Simulation summary

HSEsol gives the (0 1 0) face of LaHS2 [P21/m] (13.2 Å film) an EA of 2.55 eV. hybrid DFT (HSE06) gives WPt9In2 [P4/mmm] an average DOS within approximately ±0.4 eV of the Fermi level of 0.344 states/eV per atom. hybrid DFT (HSE06) gives manganese substituting for tungsten in WMo2Al [P42/mmc] (1 in 8) an average DOS within approximately ±0.4 eV of the Fermi level of 0.380 states/eV per atom. hybrid DFT (HSE06) gives NbRh5In4 [P4/mmm] a calculated Eg of 0.00 eV. DFT (r2SCAN) predicts that alpha-GaBr2 [Pnna] has a V/N of 32.6 A^3/atom. WC predicts that the (11-20) face of indium bismuthide (InBi) [P63mc] (7.1 Å film) has a calculated min. direct gap of 0.807 eV. DFT (PBEsol) gives In2Pd4SnSbBi2 [Cm] a V/N of 22.1 A^3/atom. DFT (r2SCAN) gives MgBeSn2As4 [I-4] a calculated widest gap in the density of states around EF of 0.910 eV and a calculated energy gap between occupied and unoccupied states of 0.910 eV. hybrid DFT (HSE06) predicts that the (100) surface of Sr2In2O5 [C2/m] (19.2 Å film) has an ionization energy of 4.65 eV. hybrid DFT (HSE06) predicts that lead substituting for indium in WIr2In [P4/mmm] (1 in 8) has an energy of substitution of 1.65 eV. DFT (r2SCAN) gives the (1 0 0) face of Ti3MoGa2 [Cmmm] (4.3 Å film) an average DOS within approximately ±0.2 eV of the Fermi level of 1.136 states/eV per atom. hybrid DFT (HSE06) predicts that SrCuAs [P-6m2] has a V/N of 22.7 A^3/atom. DFT (PBEsol) predicts that the (10-11) face of YFe6Si6 [P6/mmm] (7.4 Å film) has a surface energy σ of 2.25 J m-2. MACE-MPA-0 (machine-learned potential) gives neutral lithium in an interstitial position in EuTa2O6 [P4/mmm] (36-atom cell, from the pure elements) a formation energy E_f of -0.69 eV. r2SCAN+rVV10 gives CaRhGa3 [I4mm] an average DOS within approximately ±0.2 eV of the Fermi level of 0.473 states/eV per atom. DFT (r2SCAN) predicts that the (11-20) face of Ca4N2ClI [R-3m] (7.4 Å film) has a calculated Eg of 1.62 eV. DFT (PBEsol) gives Sc2Ta3C4 [C2/m] a formation enthalpy of -0.77 eV per atom. PET-OMat-S (machine-learned potential) gives a neutral vacant magnesium site (8-fold site) in Mg3La4Zn [P4/mmm] (32-atom cell, from the pure elements) a formation energy E_f of 1.22 eV. r2SCAN+D3(BJ) gives the (10-10) surface of Cs2InBiI6 [R-3] (5.1 Å film) a surface energy σ of 0.19 J m-2. SevenNet-0 (machine-learned potential) predicts that La4Cu2O [I4/mmm] (remark: doubtful: it relaxed to a cell whose proportions differ from the given one's by over 8%) has a lowest Γ-point phonon frequency excluding acoustic modes (imaginary reported as negative) of -119.2 cm^-1. DFT (r2SCAN) predicts that Sc6O3N2 [C2/m] has a S-wave velocity of the polycrystalline material of 5.099 km s⁻¹ and an elastic Debye temperature θD of 728.9 K. r2SCAN+D3(BJ) gives W3Mo2S10 [Cm] a formation enthalpy of -1.03 eV per atom. DFT (r2SCAN) gives S substituting for C in Ge2SiC [R3m] (14.3% S) a lattice parameter along the a axis of 3.686 Å, a unit cell dimension c of 17.60 Å, a mean nearest-neighbor distance dNN of the dopant site of 2.204 Å and a relative change in mean atomic volume of 5.143 %. HISS gives bismuth substituting for antimony (next to 2 Au and 3 Se) in AuSb3Se3 [P21/m] (1 in 12) an average DOS within approximately ±0.4 eV of the Fermi level of 0.267 states/eV per atom.